| Compound | Case | Method | Shortest bond from adsorbate O to surface Ir [Å] |
|---|---|---|---|
| O2 adsorbed on Ir(111)-(2×2)-O with 0.25 ML O in fcc hollows | 0.98 intact molecules per nm² | vdW-DF2 | 2.03 |